formula & symmetry & system & theory & remark & result \\
\hline
subsurface interstitial F under the Ru/Si-terminated CsCl-type RuSi(110) surface & - & 1.4 F atoms/nm², most stable site 2.15 to 4.3 Å deep & RPBE on rescaled rev-vdW-DF2 geometries & the same calculation in rev-vdW-DF2 missed its lab check on pure metals & E_abs of F (gas ref. HF − 0.5 H2, exothermic negative) 4.55 eV; energy with respect to surface-adsorbed F 5.27 eV \\
β-Si3N4(0001) with NH2 and NH coverages of 6.0 and 6.0 nm⁻² & - & band of the Si-N stretch of NH bonded to Mo and Si (mixed with the Si-N stretch of NH2 bonded to Si; Mo-N stretch of NH bonded to Mo and Si; one mode per cell) at the reacting site after the step N-H* + Mo(NtBu)2(NMe2)2 → N-Mo(NtBu)2(NMe2)* + HNMe2, slab model with a cell area of 1.5 nm² & GGA-PBEsol & not checked against measurements; the product may have lower forms & integrated IR absorption intensity per cell, polarised along the surface normal 180 km/mol \\
amorphous indium gallium oxide with an atomic In:Ga ratio of 2:1 & - & In atom (with a share of the trapped electrons; neighbours O at 2.09, 2.13 and 2.23 Å; nearest metal In at 2.83 Å; 3.17 Å from the defect) at interstitial H (charge -1; as a hydroxyl; nearest metals In at 2.8 Å, In at 2.9 Å, Ga at 2.9 Å, In at 3.0 Å and In at 3.1 Å) & HSE06 ΔSCF on r²SCAN geometries & not checked against measurements; a learned potential made the glass; metals trap two of the electrons, and in HSE06 such forms are almost never as stable as charge +1; includes a lasting rearrangement of the glass; without the cell's charged background, about 0.2 eV higher per unit of positive charge & ΔBE(In 3d) relative to the In mean in the defect-free film -0.51 eV \\
diffusion of the pair of substitutional Ge and a vacancy on Ni sites along the Σ5 (310)[001] symmetric tilt grain boundary in CsCl-type NiAl & - & - & r²SCAN & not checked against measurements; a lower path may exist & migration barrier E_m, [001] direction 1.16 eV \\
C-type Y2O3 & - & complex of a hafnium substitutional on yttrium and a germanium substitutional on yttrium, most stable configuration of each charge state & HSE & not checked against measurements & variation in defect formation energy with Fermi level at the top of the valence band, charge state -2, isotropic volume change of -1.5% 64 meV; variation in defect formation energy with Fermi level at the top of the valence band, charge state -2, isotropic volume change of +1.5% -74 meV; change in defect formation energy at -2% biaxial strain in the (001) plane, most favorable orientation, charge state -2, Fermi level at the VBM -80 meV; change in defect formation energy at +2% biaxial strain in the (001) plane, most favorable orientation, charge state -2, Fermi level at the VBM -357 meV; strain-induced shift in formation energy for the lowest-energy defect orientation, uniaxial stress along [110], -1% strain, q = -2, E_F = E_VBM -63 meV; strain-induced shift in formation energy for the lowest-energy defect orientation, uniaxial stress along [110], +1% strain, q = -2, E_F = E_VBM -74 meV \\
ordered Hf0.5Zr0.5O2 & P-1 & manganese substitutional on hafnium, chemically ordered alloy & DD-RSH-CAM & - & d_min(Mn–O), q = -1 1.87 Å; distance of the Mn atom from the lattice site, charge -1 0.27 Å; d_min(Mn–O), q = -2 2.09 Å; distance of the Mn atom from the lattice site, charge -2 0.08 Å \\
N_O defect near the interface between amorphous Al2O3 and the amorphous In3GaZn2O8 beneath it & - & 0.1 angstroms inside the In3GaZn2O8 (amorphous) from interface 1 & HISS & one site in one model; a metastable level in HSE06; the same calculation in HSE06 missed its lab check & thermodynamic transition level ε(+1/0) relative to the valence band maximum of amorphous In3GaZn2O8 1.91 eV \\
Ta(NtBu)(NEt2)3 adsorbed on Si(100)-(2×1), with one NH2 and one H on each dimer, and every NH2 on the same side of the row & - & coverage 0.42 × 10¹⁴ cm⁻², molecular state & HSE06-D3//r²SCAN+rVV10 & not checked against measurements & adsorbate binding energy E_b (more negative = stronger binding) -0.95 eV \\
unpassivated (010) face of β-Ga2O3 & - & ordered monolayer of the sulfonic acid C4H10O3S (R-SO3H → RSO3* + H*, R = butyl, H* on a surface anion), molecules packed at 2.91 per nm², 2 to a cell & r²SCAN+rVV10 on rev-vdW-DF2 geometries & not checked against measurements; the uncoated surface has a lower, rebuilt form & energy of reaction per attached molecule starting from the unfunctionalised substrate and the gas (negative if downhill) -3.56 eV \\
HCHO adsorbed on the (111) face of rhodium with an existing adlayer of 1.9 acac/nm² & - & 1.57 nm² cell, acac: acetylacetonate & rev-vdW-DF2 & - & smallest bond length between C of the adsorbate and Rh of the surface 2.08 Å; smallest bond length between O of the adsorbate and Rh of the surface 2.16 Å; adsorbate C–H bond length 1.10 Å; adsorbate C–O bond length 1.39 Å \\
h-BN-like Zn0.67Mg0.33O with 4.17% La and 2.08% compensating vacancies on the cation sublattice, constrained to be planar & - & relaxed lattice parameters and positions (zero stress), one Zn29Mg16La2O48 SQS, no configurational averaging & r²SCAN+rVV10 & the same calculation in HSE06 missed its lab check & computed band gap (counting any defect levels) 2.00 eV \\
a-Hf2Si2O5N2 & - & one triplet O2 molecule, at rest in the lowest-energy site of one cell, centered 2.46 Å from the nearest atom of the pristine glass, shortest O–O contact 2.52 Å & r²SCAN+rVV10 & a learned potential made the glass; the search can miss sites where the gas takes an electron or reacts & QTAIM charge of the molecule -0.15 e; retained fraction of the free molecule's spin moment, m/m_free 0.93; intramolecular bond length 1.229 Å; maximum displacement d_max of any glass atom 0.18 Å; deformation energy of the glass 0.17 eV \\